Aurivillius-phase SrBi2Ta2O9 (Cmc21), Ru on Bi's site; DFT-r2SCAN (remark: the spin is unsure); local magnetic moment on the Ru atom in charge state +4, within its PAW sphere 0.57 Bohr magnetons; local magnetic moment on the Ru atom in charge state +2, within its PAW sphere 1.91 Bohr magnetons; local magnetic moment on the Ru atom in charge state +1, within its PAW sphere 1.48 Bohr magnetons; local magnetic moment on the Ru atom in charge state 0, within its PAW sphere 0.85 Bohr magnetons